Relaxed structures from a DFT study of iPrOH adsorbed on hydroxylated bixbyite In2O3(111), with 3.4 bridging OH per nm²

They can include metastable forms and reference structures, such as a clean host or a free molecule. Learned potentials proposed many of the starting structures, and made any amorphous part.

A slab (C3H20In48O79), relaxed in r2SCAN+rVV10 with the first 49 atoms held:
150
Lattice="14.3236 0 0 -7.1618 12.4046 0 0 0 32" pbc="T T F"
H 4.276 0.312 5.001
H 11.913 3.546 5
H 5.291 8.563 5
H 0.086 6.326 5.257
H -1.729 9.163 5.256
H 1.632 9.319 5.257
O 4.125 0.157 5.938
O 12.12 3.493 5.937
O 5.232 8.755 5.94
O -0.043 6.332 6.211
O 1.694 9.202 6.211
O -1.659 9.272 6.21
O 3.449 5.996 6.622
O -3.696 6.417 6.621
O 0.241 12.394 6.621
O 8.838 3.029 6.812
O 5.363 3.233 6.812
O 7.277 6.14 6.812
O 10.528 0.131 6.859
O 2.008 3.218 6.858
O 8.942 9.053 6.859
In -1.904 5.331 7.169
In 3.492 8.091 7.17
In -1.595 11.385 7.169
In 3.666 1.933 7.328
In 7.031 1.986 7.265
In 10.812 2.209 7.328
In 9.084 5.096 7.264
In 5.364 5.319 7.264
In 7 8.26 7.328
In -0.003 8.269 7.389
In 1.7 5.216 7.525
In -3.497 8.32 7.525
In 1.79 11.269 7.525
In 0.347 2.245 7.673
In -5.394 10.978 7.673
In 5.04 11.583 7.672
O 1.87 0.644 7.817
O 12.826 1.298 7.816
O 6.782 10.46 7.818
O -0.257 4.351 8.133
O 3.517 10.007 8.134
O -3.268 10.448 8.133
O 5.279 0.783 8.196
O 11.002 4.181 8.196
O 5.197 7.437 8.195
O -1.653 7.294 8.305
O 1.667 7.327 8.305
O -0.021 10.185 8.306
O 7.31 2.256 9.324
O 5.44 4.948 9.33
O 8.705 5.21 9.32
O 10.551 1.841 9.522
O 3.478 2.342 9.526
O 7.444 8.218 9.524
O 1.94 4.882 9.689
O -3.905 8.287 9.695
O 1.961 11.643 9.688
O 0.292 2.02 9.849
O 5.261 11.647 9.848
O -5.553 11.131 9.854
In 2.055 0.868 10.165
In 5.412 1.285 10.203
In 12.538 1.345 10.167
In 10.496 4.037 10.197
In 5.554 7.073 10.205
In 6.885 10.186 10.161
In -0.001 4.14 10.313
In -3.565 10.329 10.336
In 3.57 10.337 10.314
In 8.756 1.2 10.449
In 7.153 4.137 10.364
In 8.9 6.987 10.449
In 3.812 4.217 10.462
In 1.779 6.928 10.454
In -2.06 7.404 10.465
In 0.261 10.492 10.461
O -0.292 6.25 10.768
O 1.887 9.028 10.779
O -1.597 9.542 10.809
O -1.935 3.383 10.946
O 5.191 9.04 10.948
O -3.27 12.383 10.942
O 6.887 0.063 11.112
O 10.822 5.917 11.1
O 3.756 6.431 11.135
O 5.595 3.041 11.378
O 8.881 3.337 11.373
O 6.991 6.038 11.371
O 12.651 0.939 12.312
O 1.654 0.98 12.315
O 7.178 10.486 12.306
O 9.142 0.86 12.449
O 0.264 3.953 12.493
O 3.323 4.077 12.463
O 9.026 7.491 12.457
O -3.861 10.198 12.542
O 3.607 10.666 12.494
O -1.922 7.593 12.74
O 1.474 6.986 12.813
O 0.389 10.232 12.825
In -0.371 6.046 12.95
In 2.107 9.087 12.957
In -1.722 9.688 13.04
In -1.688 3.051 13.107
In 5.355 9.416 13.109
In -3.664 12.363 13.101
In 0.001 0.002 13.213
In 7.339 0.044 13.305
In 3.488 6.056 13.327
In 10.644 6.304 13.271
In 8.971 2.961 13.443
In 7.271 6.288 13.439
In 8.734 9.308 13.433
In 10.839 0.183 13.459
In 1.89 2.942 13.468
In 5.231 3.171 13.451
O -1.761 11.705 13.716
O -2.014 5.044 13.775
O 3.783 8.142 13.778
O 7.063 2.151 13.896
O 8.952 5.059 13.894
O 5.463 5.243 13.893
O 10.895 2.274 14.04
O 6.914 8.303 14.04
O 3.667 1.855 14.056
O 0.028 1.942 14.405
O -5.518 11.399 14.415
O 5.467 11.46 14.402
O 2.18 4.789 14.707
O 1.946 11.955 14.716
O -4.229 8.028 14.822
H -2.835 8.617 15.181
O -1.904 9.026 15.196
H -0.114 1.954 15.357
H 5.525 11.335 15.355
H -5.47 11.512 15.37
H 2.399 4.74 15.642
H 9.637 7.655 15.584
H 1.893 12.243 15.633
H 0.25 10.394 15.702
H -2.16 10.909 16.01
C -1.765 9.934 16.314
C -0.285 10.062 16.594
H 0.126 9.099 16.908
H -3.608 9.322 17.273
H -0.11 10.793 17.387
C -2.542 9.392 17.498
H -2.179 8.398 17.77
H -2.421 10.051 18.36

A slab (C3H20In48O79), relaxed in r2SCAN+rVV10 with the first 49 atoms held:
150
Lattice="14.3236 0 0 -7.1618 12.4046 0 0 0 32" pbc="T T F"
H 4.276 0.312 5.001
H 11.913 3.546 5
H 5.291 8.563 5
H 0.086 6.326 5.257
H -1.729 9.163 5.256
H 1.632 9.319 5.257
O 4.125 0.157 5.938
O 12.12 3.493 5.937
O 5.232 8.755 5.94
O -0.043 6.332 6.211
O 1.694 9.202 6.211
O -1.659 9.272 6.21
O 3.449 5.996 6.622
O -3.696 6.417 6.621
O 0.241 12.394 6.621
O 8.838 3.029 6.812
O 5.363 3.233 6.812
O 7.277 6.14 6.812
O 10.528 0.131 6.859
O 2.008 3.218 6.858
O 8.942 9.053 6.859
In -1.904 5.331 7.169
In 3.492 8.091 7.17
In -1.595 11.385 7.169
In 3.666 1.933 7.328
In 7.031 1.986 7.265
In 10.812 2.209 7.328
In 9.084 5.096 7.264
In 5.364 5.319 7.264
In 7 8.26 7.328
In -0.003 8.269 7.389
In 1.7 5.216 7.525
In -3.497 8.32 7.525
In 1.79 11.269 7.525
In 0.347 2.245 7.673
In -5.394 10.978 7.673
In 5.04 11.583 7.672
O 1.87 0.644 7.817
O 12.826 1.298 7.816
O 6.782 10.46 7.818
O -0.257 4.351 8.133
O 3.517 10.007 8.134
O -3.268 10.448 8.133
O 5.279 0.783 8.196
O 11.002 4.181 8.196
O 5.197 7.437 8.195
O -1.653 7.294 8.305
O 1.667 7.327 8.305
O -0.021 10.185 8.306
O 7.318 2.257 9.321
O 5.458 4.943 9.323
O 8.725 5.216 9.33
O 10.553 1.845 9.523
O 3.477 2.343 9.521
O 7.448 8.218 9.526
O 1.937 4.882 9.688
O -3.906 8.28 9.689
O 1.965 11.64 9.695
O 0.291 2.021 9.848
O -5.56 11.138 9.849
O 5.251 11.645 9.854
In 2.055 0.87 10.166
In 5.407 1.292 10.197
In 12.537 1.345 10.161
In 10.507 4.055 10.205
In 5.566 7.072 10.202
In 6.883 10.188 10.164
In 0.002 4.141 10.313
In -3.578 10.331 10.313
In 3.562 10.324 10.337
In 8.76 1.2 10.448
In 7.165 4.139 10.364
In 3.82 4.218 10.446
In 1.79 6.931 10.46
In 8.905 6.992 10.463
In -2.053 7.396 10.455
In 0.279 10.482 10.467
O -0.29 6.253 10.779
O 1.9 9.013 10.813
O -1.604 9.529 10.769
O -1.932 3.386 10.948
O 5.193 9.042 10.942
O -3.267 12.385 10.946
O 6.872 0.07 11.1
O 10.85 5.934 11.136
O 3.77 6.405 11.109
O 5.607 3.042 11.372
O 8.892 3.329 11.371
O 6.995 6.036 11.378
O 12.65 0.942 12.305
O 1.647 0.975 12.312
O 7.182 10.479 12.313
O 3.331 4.052 12.447
O 9.134 0.84 12.455
O 0.268 3.943 12.491
O 9.027 7.485 12.464
O -3.872 10.194 12.493
O 3.593 10.646 12.547
O 0.377 10.268 12.744
O 1.502 6.952 12.82
O -1.85 7.631 12.816
In -0.345 6.031 12.958
In -1.741 9.698 12.951
In -1.688 3.055 13.108
In 2.087 9.047 13.052
In 5.373 9.396 13.099
In -3.679 12.336 13.106
In 7.16 12.4 13.212
In 7.293 0.037 13.27
In 3.525 6.021 13.298
In -3.663 6.353 13.328
In 10.852 0.184 13.433
In 8.969 2.962 13.438
In 5.236 3.154 13.442
In 1.897 2.922 13.458
In 7.288 6.287 13.451
In 8.762 9.294 13.467
O 3.853 8.072 13.719
O -2.003 5.053 13.779
O -1.789 11.623 13.775
O 7.062 2.125 13.892
O 8.967 5.051 13.894
O 5.488 5.212 13.894
O 3.681 1.829 14.039
O 10.891 2.261 14.042
O 6.929 8.301 14.057
O 0.024 1.937 14.4
O -5.496 11.406 14.404
O 5.469 11.485 14.408
O 2.207 4.738 14.706
O -4.108 8.118 14.709
O 1.868 12.071 14.826
O 1.548 9.567 15.208
H 1.63 10.579 15.166
H -0.115 1.946 15.353
H 5.532 11.358 15.36
H -5.415 11.522 15.357
H 8.935 0.258 15.58
H 2.443 4.662 15.635
H -4.266 7.951 15.642
H 2.487 7.135 15.794
H 4.128 9.037 15.938
H 0.825 7.347 16.371
C 2.053 9.115 16.482
C 1.866 7.618 16.55
H 3.596 10.618 16.578
C 3.5 9.534 16.68
H 1.426 9.596 17.244
H 2.16 7.243 17.532
H 3.842 9.254 17.679

A slab (C3H20In48O79), relaxed in r2SCAN+rVV10 with the first 49 atoms held:
150
Lattice="14.3236 0 0 -7.1618 12.4046 0 0 0 32" pbc="T T F"
H 4.276 0.312 5.001
H 11.913 3.546 5
H 5.291 8.563 5
H 0.086 6.326 5.257
H -1.729 9.163 5.256
H 1.632 9.319 5.257
O 4.125 0.157 5.938
O 12.12 3.493 5.937
O 5.232 8.755 5.94
O -0.043 6.332 6.211
O 1.694 9.202 6.211
O -1.659 9.272 6.21
O 3.449 5.996 6.622
O -3.696 6.417 6.621
O 0.241 12.394 6.621
O 8.838 3.029 6.812
O 5.363 3.233 6.812
O 7.277 6.14 6.812
O 10.528 0.131 6.859
O 2.008 3.218 6.858
O 8.942 9.053 6.859
In -1.904 5.331 7.169
In 3.492 8.091 7.17
In -1.595 11.385 7.169
In 3.666 1.933 7.328
In 7.031 1.986 7.265
In 10.812 2.209 7.328
In 9.084 5.096 7.264
In 5.364 5.319 7.264
In 7 8.26 7.328
In -0.003 8.269 7.389
In 1.7 5.216 7.525
In -3.497 8.32 7.525
In 1.79 11.269 7.525
In 0.347 2.245 7.673
In -5.394 10.978 7.673
In 5.04 11.583 7.672
O 1.87 0.644 7.817
O 12.826 1.298 7.816
O 6.782 10.46 7.818
O -0.257 4.351 8.133
O 3.517 10.007 8.134
O -3.268 10.448 8.133
O 5.279 0.783 8.196
O 11.002 4.181 8.196
O 5.197 7.437 8.195
O -1.653 7.294 8.305
O 1.667 7.327 8.305
O -0.021 10.185 8.306
O 7.31 2.256 9.323
O 5.441 4.947 9.329
O 8.707 5.21 9.321
O 10.552 1.841 9.522
O 3.477 2.341 9.525
O 7.444 8.217 9.523
O 1.939 4.882 9.689
O -3.905 8.288 9.696
O 1.962 11.642 9.687
O 0.291 2.02 9.849
O 5.261 11.648 9.848
O -5.554 11.13 9.854
In 2.054 0.867 10.166
In 5.411 1.281 10.205
In 12.537 1.345 10.167
In 10.497 4.038 10.197
In 5.555 7.073 10.204
In 6.884 10.186 10.161
In -0.002 4.139 10.311
In -3.566 10.33 10.338
In 3.57 10.338 10.312
In 8.756 1.199 10.447
In 7.154 4.135 10.364
In 8.9 6.988 10.448
In 3.813 4.216 10.461
In 1.779 6.928 10.453
In -2.06 7.409 10.468
In 0.259 10.491 10.461
O -0.296 6.25 10.764
O 1.885 9.029 10.776
O -1.599 9.544 10.815
O -1.935 3.383 10.947
O 5.19 9.04 10.948
O -3.274 12.382 10.942
O 6.893 0.062 11.106
O 10.825 5.919 11.103
O 3.758 6.43 11.132
O 5.594 3.039 11.378
O 8.883 3.337 11.373
O 6.991 6.037 11.371
O 12.649 0.939 12.313
O 1.651 0.981 12.317
O 7.175 10.486 12.306
O 9.143 0.859 12.449
O 0.263 3.954 12.492
O 3.322 4.077 12.462
O 9.025 7.493 12.454
O -3.864 10.194 12.548
O 3.607 10.667 12.493
O 1.478 6.981 12.801
O -1.915 7.599 12.757
O 0.386 10.22 12.839
In -0.371 6.041 12.941
In 2.111 9.086 12.949
In -1.69 3.05 13.108
In 5.353 9.416 13.108
In -1.731 9.699 13.053
In -3.667 12.365 13.108
In -0.001 0.002 13.214
In 7.341 0.046 13.307
In 3.488 6.055 13.323
In 10.64 6.301 13.271
In 8.969 2.961 13.443
In 7.268 6.286 13.437
In 8.729 9.307 13.431
In 10.837 0.182 13.461
In 1.888 2.945 13.468
In 5.231 3.167 13.452
O -1.757 11.726 13.682
O -2.015 5.043 13.78
O 3.781 8.142 13.779
O 7.064 2.154 13.897
O 8.948 5.056 13.892
O 5.46 5.241 13.894
O 10.893 2.274 14.043
O 6.912 8.301 14.04
O 3.66 1.861 14.061
O 0.024 1.945 14.405
O -5.525 11.394 14.412
O 5.465 11.459 14.402
O 2.17 4.797 14.71
O 1.946 11.954 14.718
O -4.255 7.962 14.837
H 0.184 7.721 15.087
H -2.949 8.651 15.212
O -2.117 9.238 15.234
H -0.116 1.955 15.357
H 5.525 11.334 15.355
H -5.452 11.501 15.367
H 2.428 4.725 15.634
H 9.581 7.592 15.581
H 0.349 10.179 15.624
H 1.889 12.246 15.632
H -1.191 6.757 15.696
C -0.488 7.559 15.939
C -1.214 8.85 16.28
C -0.262 10.002 16.515
H -0.814 10.917 16.73
H 0.131 7.229 16.776
H -1.825 8.688 17.178
H 0.409 9.78 17.347

A slab (C3H20In48O79), relaxed in r2SCAN+rVV10 with the first 49 atoms held:
150
Lattice="14.3236 0 0 -7.1618 12.4046 0 0 0 32" pbc="T T F"
H 4.276 0.312 5.001
H 11.913 3.546 5
H 5.291 8.563 5
H 0.086 6.326 5.257
H -1.729 9.163 5.256
H 1.632 9.319 5.257
O 4.125 0.157 5.938
O 12.12 3.493 5.937
O 5.232 8.755 5.94
O -0.043 6.332 6.211
O 1.694 9.202 6.211
O -1.659 9.272 6.21
O 3.449 5.996 6.622
O -3.696 6.417 6.621
O 0.241 12.394 6.621
O 8.838 3.029 6.812
O 5.363 3.233 6.812
O 7.277 6.14 6.812
O 10.528 0.131 6.859
O 2.008 3.218 6.858
O 8.942 9.053 6.859
In -1.904 5.331 7.169
In 3.492 8.091 7.17
In -1.595 11.385 7.169
In 3.666 1.933 7.328
In 7.031 1.986 7.265
In 10.812 2.209 7.328
In 9.084 5.096 7.264
In 5.364 5.319 7.264
In 7 8.26 7.328
In -0.003 8.269 7.389
In 1.7 5.216 7.525
In -3.497 8.32 7.525
In 1.79 11.269 7.525
In 0.347 2.245 7.673
In -5.394 10.978 7.673
In 5.04 11.583 7.672
O 1.87 0.644 7.817
O 12.826 1.298 7.816
O 6.782 10.46 7.818
O -0.257 4.351 8.133
O 3.517 10.007 8.134
O -3.268 10.448 8.133
O 5.279 0.783 8.196
O 11.002 4.181 8.196
O 5.197 7.437 8.195
O -1.653 7.294 8.305
O 1.667 7.327 8.305
O -0.021 10.185 8.306
O 7.319 2.257 9.322
O 5.457 4.941 9.323
O 8.724 5.214 9.33
O 10.552 1.845 9.525
O 3.477 2.343 9.523
O 7.448 8.217 9.525
O 1.937 4.88 9.689
O -3.908 8.279 9.688
O 1.964 11.642 9.695
O 0.291 2.021 9.848
O -5.561 11.139 9.849
O 5.252 11.645 9.853
In 2.055 0.871 10.168
In 5.407 1.293 10.198
In 12.536 1.345 10.163
In 10.506 4.053 10.206
In 5.565 7.07 10.202
In 6.884 10.188 10.163
In 0.001 4.14 10.314
In -3.58 10.332 10.313
In 3.563 10.326 10.332
In 7.164 4.137 10.365
In 8.759 1.2 10.455
In 3.82 4.219 10.451
In 1.79 6.927 10.459
In 8.904 6.99 10.462
In -2.055 7.396 10.454
In 0.275 10.485 10.463
O -0.292 6.252 10.777
O 1.899 9.012 10.8
O -1.608 9.529 10.765
O 5.194 9.041 10.938
O -3.268 12.385 10.948
O -1.932 3.385 10.95
O 6.873 0.073 11.102
O 10.848 5.933 11.135
O 3.77 6.404 11.111
O 5.606 3.042 11.375
O 8.892 3.325 11.374
O 6.995 6.035 11.378
O 12.648 0.941 12.308
O 1.647 0.978 12.314
O 7.18 10.48 12.314
O 9.133 0.836 12.466
O 0.268 3.944 12.495
O 3.332 4.055 12.453
O 9.027 7.484 12.464
O -3.874 10.195 12.493
O 3.598 10.645 12.537
O 0.371 10.268 12.728
O 1.5 6.95 12.816
O -1.853 7.63 12.813
In -1.744 9.699 12.947
In -0.349 6.032 12.956
In 2.089 9.048 13.024
In -1.691 3.053 13.111
In 5.375 9.392 13.094
In -3.679 12.338 13.109
In 7.159 12.401 13.213
In 7.297 0.025 13.276
In 3.524 6.025 13.307
In -3.665 6.351 13.327
In 10.849 0.175 13.443
In 8.969 2.959 13.443
In 5.239 3.152 13.445
In 1.896 2.929 13.464
In 7.287 6.285 13.452
In 8.761 9.293 13.468
O 3.852 8.075 13.714
O -2.006 5.053 13.777
O -1.79 11.621 13.778
O 7.063 2.117 13.897
O 8.966 5.048 13.894
O 5.489 5.209 13.898
O 3.679 1.832 14.045
O 10.89 2.256 14.047
O 6.93 8.299 14.056
O 0.027 1.939 14.404
O -5.498 11.406 14.404
O 5.466 11.484 14.413
O 2.21 4.76 14.722
O -4.109 8.117 14.709
O 1.884 12.009 14.831
O 1.549 9.474 15.164
H 1.658 10.48 15.218
H -0.113 1.949 15.356
H 5.524 11.374 15.368
H -5.418 11.522 15.357
H 8.957 0.2 15.584
H 2.504 4.65 15.631
H -4.271 7.947 15.642
H 4.146 9.318 15.898
H 2.274 7.776 15.99
C 2.106 8.807 16.316
C 3.432 9.424 16.715
H 3.301 10.482 16.962
H 0.137 8.403 17.096
C 1.079 8.836 17.432
H 3.838 8.917 17.592
H 0.89 9.865 17.75
H 1.434 8.271 18.296

A slab (C3H20In48O79), relaxed in r2SCAN+rVV10 with the first 49 atoms held:
150
Lattice="14.3236 0 0 -7.1618 12.4046 0 0 0 32" pbc="T T F"
H 4.276 0.312 5.001
H 11.913 3.546 5
H 5.291 8.563 5
H 0.086 6.326 5.257
H -1.729 9.163 5.256
H 1.632 9.319 5.257
O 4.125 0.157 5.938
O 12.12 3.493 5.937
O 5.232 8.755 5.94
O -0.043 6.332 6.211
O 1.694 9.202 6.211
O -1.659 9.272 6.21
O 3.449 5.996 6.622
O -3.696 6.417 6.621
O 0.241 12.394 6.621
O 8.838 3.029 6.812
O 5.363 3.233 6.812
O 7.277 6.14 6.812
O 10.528 0.131 6.859
O 2.008 3.218 6.858
O 8.942 9.053 6.859
In -1.904 5.331 7.169
In 3.492 8.091 7.17
In -1.595 11.385 7.169
In 3.666 1.933 7.328
In 7.031 1.986 7.265
In 10.812 2.209 7.328
In 9.084 5.096 7.264
In 5.364 5.319 7.264
In 7 8.26 7.328
In -0.003 8.269 7.389
In 1.7 5.216 7.525
In -3.497 8.32 7.525
In 1.79 11.269 7.525
In 0.347 2.245 7.673
In -5.394 10.978 7.673
In 5.04 11.583 7.672
O 1.87 0.644 7.817
O 12.826 1.298 7.816
O 6.782 10.46 7.818
O -0.257 4.351 8.133
O 3.517 10.007 8.134
O -3.268 10.448 8.133
O 5.279 0.783 8.196
O 11.002 4.181 8.196
O 5.197 7.437 8.195
O -1.653 7.294 8.305
O 1.667 7.327 8.305
O -0.021 10.185 8.306
O 7.315 2.244 9.33
O 5.448 4.945 9.329
O 8.718 5.211 9.33
O 10.55 1.843 9.527
O 3.479 2.342 9.526
O 7.447 8.211 9.523
O 1.941 4.883 9.69
O -3.908 8.28 9.693
O 1.954 11.648 9.687
O 0.291 2.02 9.849
O -5.555 11.139 9.844
O 5.262 11.646 9.845
In 2.057 0.871 10.173
In 5.417 1.282 10.207
In 12.534 1.345 10.172
In 10.502 4.048 10.208
In 5.56 7.068 10.204
In 6.889 10.182 10.155
In 0 4.136 10.314
In -3.577 10.336 10.311
In 3.567 10.34 10.305
In 7.161 4.132 10.367
In 8.761 1.198 10.473
In 3.817 4.215 10.463
In 1.783 6.927 10.453
In 8.901 6.987 10.465
In -2.059 7.392 10.457
In 0.265 10.49 10.456
O -0.294 6.25 10.776
O 1.886 9.024 10.77
O -1.604 9.528 10.773
O -1.933 3.388 10.95
O 5.188 9.039 10.935
O -3.263 12.385 10.951
O 6.877 0.049 11.137
O 10.834 5.934 11.136
O 3.761 6.425 11.132
O 5.599 3.043 11.377
O 8.888 3.328 11.38
O 6.989 6.032 11.379
O 12.646 0.938 12.309
O 1.649 0.965 12.319
O 7.202 10.458 12.288
O 9.136 0.843 12.477
O 0.27 3.945 12.49
O 3.327 4.071 12.466
O 9.002 7.483 12.474
O -3.872 10.2 12.487
O 3.586 10.668 12.471
O 1.49 6.983 12.812
O -1.866 7.62 12.807
O 0.364 10.202 12.803
In 2.107 9.092 12.95
In -0.347 6.028 12.956
In -1.766 9.686 12.955
In -1.689 3.045 13.114
In 5.353 9.447 13.075
In -3.671 12.342 13.118
In 7.153 12.385 13.212
In 7.331 0.003 13.333
In 3.495 6.054 13.322
In 10.651 6.342 13.331
In 7.286 6.279 13.449
In 10.843 0.164 13.487
In 1.892 2.926 13.468
In 8.968 2.944 13.454
In 5.236 3.167 13.451
In 8.762 9.305 13.457
O -2.006 5.05 13.773
O 3.797 8.149 13.769
O -1.782 11.61 13.779
O 7.052 2.122 13.892
O 8.96 5.045 13.895
O 5.468 5.243 13.902
O 3.679 1.839 14.04
O 10.896 2.262 14.047
O 6.899 8.307 14.073
O 0.029 1.937 14.397
O -5.51 11.382 14.402
O 5.482 11.436 14.354
O 2.182 4.784 14.7
O -4.118 8.122 14.694
O 1.93 11.877 14.693
H 5.676 11.056 15.24
H -0.116 1.924 15.35
H -5.523 11.442 15.364
H 2.371 4.745 15.642
H -4.21 8.011 15.644
H 6.555 9.046 15.559
H 1.882 11.978 15.648
H 3.659 9.378 16.003
H 5.094 7.292 16.061
O 6.341 9.702 16.278
C 4.031 9.662 16.992
C 5.446 7.58 17.056
H 4.048 10.752 17.067
H 6.456 7.189 17.192
C 5.424 9.09 17.203
H 3.337 9.281 17.746
H 4.797 7.115 17.8
H 5.779 9.366 18.203
